Calculated properties

PET-OMat-S (machine-learned potential) run on NTiZr in Pmn2₁, V_Ti⁰ defect, 24-atom cell, chemical potentials of the pure elements finished: defect formation energy = 3.5 eV
PBE run on GST124, V_Te⁰ defect (next to 6 Sb) in a sheet, 28-atom cell, chemical potentials of the pure elements finished: defect formation energy = 1.6 eV
PET-OMat-S (machine-learned potential) run on ordered In₀.₄Ga₀.₆P₀.₄As₀.₆ in Cm, P_Ga⁰ defect (next to 1 As and 3 P), 30-atom cell, chemical potentials of the pure elements finished: defect formation energy = 2.3 eV
PET-OMat-S+D3(BJ) (machine-learned potential) run on β-gallium(II) sulfide in P6₃/mmc, V_S⁰ defect, 32-atom supercell at +0.8% equibiaxial strain parallel to (0001), Ga-rich growth conditions finished: defect formation energy = 1.7 eV
MACE-MPA-0 (machine-learned potential) run on Mg₂O₃Zn in C2/m, V_O⁰ defect (next to 3 Mg and 3 Zn), -1% biaxial strain in the (11-20) plane (cubic {110}), 24-atom supercell, referenced to the pure elements finished: defect formation energy = 5.6 eV
PBEsol run on ordered Ga₀.₅Al₀.₅Sb₀.₂₅P₀.₂₅As₀.₅ in Fmm2, V_P⁰ defect, 32-atom cell, chemical potentials of the pure elements (remark: doubtful) finished: defect formation energy = 3.2 eV
PBE+D3 run on Se₂SnZn in R3m, V_Sn⁰ defect, 28-atom cell, chemical potentials of the pure elements (remark: doubtful: it includes the strain energy of another functional's geometry) finished: defect formation energy = 1.6 eV
LDA run on ordered Mg₀.₄Hg₀.₂Zn₀.₄Te in Cm, Mgᵢ⁰ defect, 30-atom cell, chemical potentials of the pure elements (remark: doubtful: it includes the strain energy of another functional's geometry) finished: defect formation energy = 0.5 eV
PET-OMat-S (machine-learned potential) run on Al₂GaSb₃ in P3m1, V_Sb⁰ defect (next to 4 Al), 24-atom cell, chemical potentials of the pure elements finished: defect formation energy = 3.1 eV
PBE run on Sb₆SeTe₈ in P1, V_Sb⁰ defect (site 1 of 6), 30-atom cell, chemical potentials of the pure elements finished: defect formation energy = 1.7 eV
PET-OMat-S+D3(BJ) (machine-learned potential) run on ordered SnS₁.₅Se₀.₅ in P3m1, V_Se⁰ defect, 24-atom cell, chemical potentials of the pure elements finished: defect formation energy = 1.4 eV
MACE-MPA-0 (machine-learned potential) run on InGaPAs in R3m, neutral As vacancy, under +1.5% of biaxial strain in the (0001) plane (on the ordered crystal's own axes), 28-atom cell, from the pure elements finished: defect formation energy = 1.0 eV
PET-OMat-S (machine-learned potential) run on Al₁₁NiTi₄ in P4mm, V_Al⁰ defect (site 7 of 7), 32-atom cell, chemical potentials of the pure elements finished: defect formation energy = 1.7 eV
PBEsol run on Fe₂LaO₆Sr in R32, Bᵢ⁰ defect, 40-atom cell, chemical potentials of the pure elements (remark: doubtful) finished: defect formation energy = 0.6 eV
LDA run on Al₃InN₆Sc₂ in Cm, In_Al⁰ defect (site 2 of 3), 36-atom cell, chemical potentials of the pure elements (remark: doubtful: it includes the strain energy of another functional's geometry) finished: defect formation energy = 3.3 eV
r²SCAN+D3(BJ)-ATM run on Y2ScAlN4 in R3m, neutral N vacancy (site 1 of 8), 48-atom cell, from the pure elements (remark: doubtful: it includes the strain energy of another functional's geometry) finished: defect formation energy = 4.1 eV